A Ga atom (bonded to 4 O; to 5 O without the defect; 3.02 Å from the defect) at an O vacancy (charge +2; the missing O was bonded to 2 Ga and 1 Zn; nearest metals Zn at 2.2 Å, In at 2.5 Å, Ga at 2.7 Å, Ga at 3.0 Å and Zn at 3.2 Å) in non-crystalline In–Ga–Zn oxide with [In]:[Ga]:[Zn] = 2:3:1 was studied in r2SCAN (remark: not checked against measurements; a learned potential made the glass; without the cell's charged background, about 0.2 eV higher per unit of positive charge; with the core hole its sign may differ), where its initial-state contribution to the Ga 1s binding energy shift from the average over Ga atoms in the defect-free film equals 0.26 eV and its initial-state Ga 1s core-level binding energy shift relative to the same atom in the defect-free structure equals 0.04 eV. gaseous Se(NH2)(OiPr) (name: amido(isopropoxo)selenium) was studied in G0W0@ωB97X-D3(BJ)//ωB97X-D3(BJ), where its binding energy of occupied level 13, counted from the highest, with levels of like energy grouped equals 17.3 eV and its binding energy of occupied level 14, counted from the highest, with levels of like energy grouped equals 19.2 eV. A Cl atom (bonded to Hf of the surface; accepting 3 H bonds from O) of reacted HCl (split into Cl (on Hf) and H (on O)) on (-111) face of monoclinic-phase HfO2 hydroxylated to 2.3 terminal and 2.3 bridging OH nm⁻² with 2.3 coadsorbed H2O nm⁻² (surface coverage 0.76 nm⁻²) was studied in HSE06 ΔSCF on r²SCAN+rVV10 geometries (remark: not checked against measurements; other products may be lower), where its Cl 2p3/2 core-level shift (CLS) from the line of Cl bound to H in gas-phase HCl equals -4.03 eV. A cobalt substitutional on lanthanum (CoLa) in hexagonal lanthanum(III) oxide (space group P-3m1, #164) (charge +3, spin 5/2, about Cs symmetry, nucleus: La with 7 O at 2.32 to 2.75 Å, 3.4 Å from the atom with the most spin, mean of 2 alike) was studied in PBEsol on HSE06 geometries (remark: hardly checked against measurements for such a metal; a lower, rearranged state exists; not a gapped ground state in this method; the isotropic part lacks core polarization), where its isotropic part of the ¹³⁹La hyperfine tensor equals 7.04 MHz and its anisotropic ¹³⁹La hyperfine coupling constant b (A∥ = a + 2b) equals 2.65 MHz. Within PBE0-D3(BJ)/SMD//B3LYP-D4, the wet-etch step in which HF and H3O⁺ in water jointly break the In-N bond of the InN cluster model In(NH2)2(NH3)-NHIn(NH2)2(NH3) (3 additional explicit water molecules, 1 M preassociated etchant, incoming ligand binds to the metal first) (remark: this method missed its lab check; the change with temperature is unreliable; the metal has fewer neighbors than in many solids, so may react far more easily than its film; the metal may hold too few waters; ωB97M-V's barriers on metals are below measured ones; forms with a further bridge, which can be much lower, were left out) is found to have a per-bond log10 TST rate (rate in s⁻¹) for 1 M preassociated etchant at T = 80 °C of 1.0. Within PBEsol ΔSCF on r²SCAN+rVV10 geometries, a C atom (in C4H13N2Si; bonded to 3 H and N; one of 4 alike) of the adsorbed product of the step N-H* + SiH(NMe2)3 → N-SiH(NMe2)2* + HNMe2 on TiN(111) with a full NH adlayer extending the nitrogen sublattice (surface coverage 1.08 nm⁻²) (remark: not checked against measurements; an idealized termination; the product may have lower forms; the hole is probably overscreened in this small cell) is found to have a C 1s CLS (ref.: C bonded to 3 H and N in SiH(NMe2)3 gas, WF of adsorbate-free surface added) of -1.74 eV. Within RPBE + harmonic transition-state theory on rescaled r²SCAN geometries and vibrations, C migration by the interstitial mechanism in TaN (space group P-62m) (at rest C takes a site of N and pushes that atom out, in the slowest direction, within the (001) plane) (remark: not checked against measurements; the lowest interstitial has a host atom off its site, which may take a high barrier to reach; in the undisturbed crystal it would dissolve less, bind to vacancies much more strongly and perhaps move faster; one saddle of the network is mostly a move of host atoms, with an assumed prefactor; a lower path may have been missed; most of the impurity would be trapped at vacancies, so a measured diffusivity would be lower; reaching this path from the most stable site may cost more) is found to have a base-10 logarithm of the diffusivity D (m²/s) at 100 °C of -69.2, a base-10 logarithm of the diffusivity D (m²/s) at 400 °C of -41.1, a base-10 logarithm of the diffusivity D (m²/s) at 800 °C of -28.1, a diffusion activation energy Q (from the slope of the Arrhenius plot at 400 °C) of 4.67 eV and a log10 of the diffusion pre-exponential factor D0 (m²/s) at 400 °C of -6.2. Within r2SCAN, an O atom (bonded to 1 Ga and 2 Zn; 3.66 Å from the defect) at an O vacancy (charge 0; the missing O was bonded to 3 Ga; nearest metals Ga at 1.5 Å, Ga at 1.9 Å, Ga at 2.1 Å, Zn at 3.2 Å and Zn at 3.6 Å) in amorphous Ga-Zn oxide (Ga:Zn = 1:1) (remark: such values missed their lab check; a learned potential made the glass; includes a lasting rearrangement of the glass) is found to have a ¹⁷O C_Q of 4.75 MHz and an EFG asymmetry parameter η of 0.47. An ordered monolayer of the carboxylic acid C7H6O2 (R-COOH → RCOO* + ½ H2, R = phenyl) on clean platinum (111) surface (Γ = 3.75 molecules nm⁻², 1/cell) was studied in r²SCAN+rVV10 on rev-vdW-DF2 geometries (remark: this kind of calculation missed its lab check; such changes were mostly too negative), where its work function shift ΔΦ on coating equals -2.10 eV. Within rev-vdW-DF2//r²SCAN+rVV10, the reaction SnH3* → SnH2* + H* (decomposition of an adsorbed fragment; the group's H moves to a surface Si atom that is three or more bonds from its site, and its Sn atom bonds to a surface Si atom that is two bonds from its site) at the two atoms of one dimer (Si-SnH3 and Si-H) on otherwise clean Si0.5Ge0.5(001)-(2×1) coherently strained to Si (−2.0% strain) (lateral cell area of 2.36 nm²) (remark: r2SCAN+rVV10 missed its lab check on barriers; a state with two lone dangling bonds may have a lower, spin-polarized form; one random arrangement of the alloy) is found to have a forward reaction barrier, Ea,fwd of 0.27 eV and a reverse reaction barrier of 1.05 eV. Within r²SCAN+rVV10, a shorted capacitor of polar (Pca21) HfO2 (111) between Ru(0001) electrodes (6 cation planes thick, hcp Ru strained to fit the film, abrupt single-domain model, polarization counted from cubic fluorite, with 1/2 F added for each outermost cation at its top interface, polarized toward the top interface, at the interface that the polarization points toward) (remark: not checked against measurements) is found to have a furthest extent of the film's oxygen beyond its last cation layer towards the electrode of 0.96 Å. Within CCSD(T)//ωB97X-D3(BJ), the gas-phase dissociative ionization e⁻ + InBr3(NHMe2) → InBr2(NHMe2)⁺ + Br + 2 e⁻ (remark: not checked against measurements) is found to have a thermochemical reaction threshold ΔE(0 K) of 10.13 eV. Within ωB97M-V/SMD//B3LYP-D4, the aqueous cleavage of the Si-B bond of SiH2(OH)-BH3⁻ (a cluster model of boron-doped silicon) by F⁻ with NH4⁺ (reactants plus 3 explicit H2O, preformed etchant complex conc. 1 M, direct non-adduct route) (remark: this method missed its lab check) is found to have a Gibbs free energy barrier at 25 °C (largest rise from the reactants or any preceding minimum) of 125.7 kJ/mol and a per-bond log10 TST rate (rate in s⁻¹) for 1 M preassociated etchant at T = 25 °C of -9.2. Intact adsorbed H2O on bare W(110) (coverage 0.88 per nm²) was studied in r²SCAN on r²SCAN+rVV10 geometries, where its WF after adsorption equals 4.38 eV. the reaction MoH2Cp2* → MoH2(Cp)* + (Cp)* on Si-terminated tetragonal MoSi2(112) precovered with 3.0 (Cp) per nm² (lateral cell area: 1.65 nm²) was studied in rev-vdW-DF2 (remark: this method missed its lab check on clean surfaces' barriers; the saddle has no imaginary mode on a rigid slab; the search may have missed a lower arrangement of the layer; a lower path may have been missed; DFT didn't follow the whole path), where its activation barrier relative to the adsorbed reactant equals 1.89 eV and its apparent activation energy relative to the gas-phase reactant equals 0.99 eV. Within LC-ωPBE-D3(BJ)/SMD//B3LYP-D4 with no outer waters and a literature proton hydration energy, the aqueous equilibrium [Cd(C2H7O7P2)(H2O)4]⁺ ⇌ [Cd(C2H6O7P2)(H2O)4] + H⁺ (ligand, in any protonation state: 1-hydroxyethane-1,1-diphosphonate) (remark: the same calculation in ωB97M-V/SMD missed its lab check; the method's mean absolute error on like measurements is 4.1 log units) is found to have a pK_a at 25 °C of -1.9. the reactant complex of the gas-phase oxidative addition Ir(C2H4)(acac) + CH3OH → IrH(C2H4)(CH3O)(acac) (singlet; acac: acetylacetonate) was studied in r²SCAN-D4//ωB97X-D3(BJ) (remark: not checked against measurements), where its H_rel (298 K, separated reactants as zero) equals -124.7 kJ/mol. Within HSE06, Al on Zr's site next to N on O's site in monoclinic ZrO2 (space group P21/c) (in its lowest form at each charge) (remark: not checked against measurements) is found to have a minimum eigenvalue of the elastic dipole tensor P(q = +2), electron chemical potential at the VBM (positive for a defect that expands the host) of -6.6 eV, an intermediate principal value of the elastic dipole tensor (positive = expansive) for charge state +2, Fermi level at the VBM of 0.6 eV and a highest elastic dipole principal value for the defect with charge +2, Fermi level at the top of the valence band (expansion positive) of 2.9 eV. Interstitial Ga in TaC (space group Fm-3m) was studied in RPBE on r²SCAN geometries (remark: not checked against measurements; it pushes an atom of C off its site), where its Ga defect formation energy (reference: elemental bulk Ga) equals 8.75 eV. Within RPBE//r²SCAN+rVV10, the removal of one surface atom as SiBr3(g) on HBr/Si(100) at a coverage of 6.8 HBr per nm², starting from the clean p(2×2) buckled-dimer surface (A = 1.18 nm² per surface cell) (remark: not checked against measurements; a rebuilt layer, which a real surface needn't reach; an upper bound) is found to have a removal energy of the most easily removed site found, with surface species providing any ligands of 1.85 eV. the reaction HCOOH* + O* → HCOO* + OH* on Ru(0001) precovered with 9.8 O per nm² (1.02 nm² cell) was studied in harmonic transition-state theory on rev-vdW-DF2 (remark: this method missed its lab check on clean surfaces' barriers; the saddle is mainly another motion than the bond's breaking; may be too fast, as any rise to the separated fragments isn't counted), where its log10 of the reverse rate constant in s⁻¹ at 300 °C, per site at unit coverages equals 5.1. the reaction 5 MoO2Cl2(g) + 11/2 SiH3CH3(g) → Mo5Si3(s) + 5/2 SiCl4(g) + 11/2 CO(g) + 33/2 H2(g) + 9/4 O2(g) was studied in ωB97M-V with measured sublimation enthalpies and rev-vdW-DF2's formation energy of the solid (remark: this method missed its lab check), where its 298 K reaction enthalpy equals 4.80 eV. Within r2SCAN, Co on Zr's site in PbZrO3 (space group Pbam) (remark: this charge state isn't settled) is found to have a Co–O nearest-neighbour bond length for charge -1 of 1.83 Å and a Co dopant offset from the lattice site at q = -1 of 0.07 Å. the surface reaction HfNBr3_ads → HfNBr2_ads + Br_ads on HfN(100), Hf/N termination was studied in r²SCAN+rVV10//rev-vdW-DF2 (remark: this method puts whole depositions too far uphill), where its energy of reaction with all species adsorbed separately equals 0.32 eV.